{"formula": "InAl3P3Sb", "sg": "R3m", "case": "(11-20) surface, 10.1 Å film", "xc": "HSE06", "average nearest-neighbor distance ⟨dNN⟩ [angstrom]": 2.407, "film thickness (nucleus to nucleus) [angstrom]": 9.218, "shortest interatomic distance [angstrom]": 2.314}
{"formula": "CsYHgSe3", "sg": "Cmcm", "case": "(110) surface, 8.1 Å film", "xc": "HSE06", "average nearest-neighbor distance ⟨dNN⟩ [angstrom]": 2.795, "film thickness (nucleus to nucleus) [angstrom]": 7.745, "shortest interatomic distance [angstrom]": 2.463}
{"formula": "BaCaZnIn", "sg": "F-43m", "case": "(110) surface, 13.9 Å film", "xc": "PBEsol", "average nearest-neighbor distance ⟨dNN⟩ [angstrom]": 3.238, "film thickness (nucleus to nucleus) [angstrom]": 11.73, "shortest interatomic distance [angstrom]": 3.144}
{"formula": "CdBiSb(11-20) surface", "sg": "P3m1", "case": "d_slab = 6.4 Å", "xc": "PBEsol", "average nearest-neighbor distance ⟨dNN⟩ [angstrom]": 2.883, "film thickness (nucleus to nucleus) [angstrom]": 4.769, "shortest interatomic distance [angstrom]": 2.819}
{"formula": "BaPdGa", "case": "thin film exposing the (110) face, thickness ≈ 10 Å, indices referred to the ordered cell, La substituted for the outermost Ba", "xc": "PBEsol", "average nearest-neighbor distance ⟨dNN⟩ [angstrom]": 2.641, "thickness d from the bottommost to the topmost atom [angstrom]": 7.882, "distance from a substituent to the closest unsubstituted atom of the slab [angstrom]": 2.659}
{"formula": "NaInSi2O6 pyroxene(001) surface", "case": "d_slab = 7.7 Å", "xc": "HSE06", "average nearest-neighbor distance ⟨dNN⟩ [angstrom]": 1.721, "film thickness (nucleus to nucleus) [angstrom]": 7.647, "shortest interatomic distance [angstrom]": 1.551}
{"formula": "Ga2BN2P(100) surface", "sg": "Imm2", "case": "d_slab = 8.0 Å", "xc": "HSE06", "average nearest-neighbor distance ⟨dNN⟩ [angstrom]": 1.738, "film thickness (nucleus to nucleus) [angstrom]": 7.031, "shortest interatomic distance [angstrom]": 1.441}
{"formula": "InNiF6(10-10) surface", "sg": "R-3", "case": "d_slab = 7.3 Å", "xc": "r²SCAN", "average nearest-neighbor distance ⟨dNN⟩ [angstrom]": 1.850, "film thickness (nucleus to nucleus) [angstrom]": 8.645, "shortest interatomic distance [angstrom]": 1.709}
{"formula": "Hf6N5(110) surface", "sg": "C2/m", "case": "d_slab = 13.7 Å", "xc": "r²SCAN", "average nearest-neighbor distance ⟨dNN⟩ [angstrom]": 2.173, "film thickness (nucleus to nucleus) [angstrom]": 12.73, "shortest interatomic distance [angstrom]": 2.076}
{"formula": "copper indium sulfide (CuInS2)", "sg": "Pnma", "case": "(100) slab, d_slab = 6.4 Å", "xc": "HSE06", "average nearest-neighbor distance ⟨dNN⟩ [angstrom]": 2.245, "film thickness (nucleus to nucleus) [angstrom]": 5.730, "shortest interatomic distance [angstrom]": 2.146}
{"formula": "Pd2TeSe6(11-20) surface", "sg": "P-31m", "case": "d_slab = 10.1 Å", "xc": "r²SCAN", "average nearest-neighbor distance ⟨dNN⟩ [angstrom]": 2.508, "film thickness (nucleus to nucleus) [angstrom]": 9.034, "shortest interatomic distance [angstrom]": 2.422}
{"formula": "V2Mo(110) surface", "sg": "I4/mmm", "case": "d_slab = 10.6 Å", "xc": "r²SCAN", "average nearest-neighbor distance ⟨dNN⟩ [angstrom]": 2.549, "film thickness (nucleus to nucleus) [angstrom]": 8.592, "shortest interatomic distance [angstrom]": 2.499}
{"formula": "WMoGe2(11-20) surface", "sg": "P-6m2", "case": "d_slab = 11.1 Å", "xc": "r²SCAN", "average nearest-neighbor distance ⟨dNN⟩ [angstrom]": 2.528, "film thickness (nucleus to nucleus) [angstrom]": 10.47, "shortest interatomic distance [angstrom]": 2.404}
{"formula": "MnRh5In4", "sg": "P4/mmm", "case": "(101) surface, 12.4 Å film", "xc": "r²SCAN", "average nearest-neighbor distance ⟨dNN⟩ [angstrom]": 2.673, "film thickness (nucleus to nucleus) [angstrom]": 11.79, "shortest interatomic distance [angstrom]": 2.512}
{"formula": "MnHgTe2(11-20) surface", "sg": "R-3m", "case": "d_slab = 3.8 Å", "xc": "PBEsol", "average nearest-neighbor distance ⟨dNN⟩ [angstrom]": 2.681, "film thickness (nucleus to nucleus) [angstrom]": 3.216, "shortest interatomic distance [angstrom]": 2.671}
{"formula": "TlPS3(110) surface", "sg": "Immm", "case": "d_slab = 10.2 Å", "xc": "HSE06", "average nearest-neighbor distance ⟨dNN⟩ [angstrom]": 2.255, "film thickness (nucleus to nucleus) [angstrom]": 7.962, "shortest interatomic distance [angstrom]": 1.969}